First-principles data

When the O atom (of those within 4 Å) whose 1s level changes most at an O vacancy (charge +2) in InGaZnO4 in the amorphous phase is calculated with HSE06 on r2SCAN geometries (remark: such values missed their lab check; a learned potential made the glass; some sites include a lasting rearrangement of the glass), the ¹⁷O quadrupole coupling constant magnitude C_Q averaged over the 3 sites where the ¹⁷O bonds to 3 In is 5.87 MHz, the ¹⁷O C_Q magnitude (mean of the 7 sites with 1 In and 2 Ga neighbors) is 5.55 MHz and the mean magnitude of the nuclear quadrupole coupling constant C_Q of ¹⁷O over the 8 sites bonded to 1 In, 1 Ga and 1 Zn is 5.28 MHz.